When Rb2Se2 (P-62m) is calculated with DFT-r2SCAN, the compression modulus is 15 GPa. When ZrPdSn (F-43m) is calculated with r²SCAN+rVV10, the compression modulus is 133 GPa.